DFT results

[r2SCAN] Ba6In5N (R-3c), neutral Ba vacancy, Ba-rich: E_f (unrelaxed) = 2.39 eV
[r2SCAN] MnP-type ZrTe, neutral Te vacancy, Te-rich: E_f (unrelaxed) = 4.18 eV, net magnetic moment change Δμ = 0.3 μB
[r2SCAN] monoclinic Y2MoO6, neutral Y vacancy, site 4e at 0 0.64 0.25, Y-rich: E_f (unrelaxed) = 15.04 eV, net magnetic moment change Δμ = 1 μB
[r2SCAN] Al11O15N (P1), neutral O vacancy, site 1a at 0.04 0.49 0.23, O-rich: E_f (unrelaxed) = 7.17 eV, net magnetic moment change Δμ = 0.0 μB